First-principles data

transition-state theory on optB88-vdW//r2SCAN+rVV10 predicts that the reaction [CHO2]* + HfCl4 → Cl* + [CHO2]HfCl3 at a full inhibitor layer of HCOOH (bound by HCOOH + OH* → CHO2* + H2O; 4.1 per nm²) on amorphous SiO2 with 4.1 OH per nm² (1.45 nm² cell, gas at 10 Pa) (remark: not checked against measurements; from a constrained structure, not a true saddle; one patch of a glass that a learned potential made; the slab has a lower form; with estimated vibrations) has an activation energy of the reaction from the adsorbed state, from the local Arrhenius slope at 250 °C of 1.33 eV, a log10[k(250 °C)/s⁻¹] for the adsorbed precursor state reacting of 0.3, a decadic logarithm of the reverse reaction rate constant, k in s⁻¹, at 250 °C of 4.1 and a log10 of the probability of reaction per gas-surface collision at 250 °C of -5.4.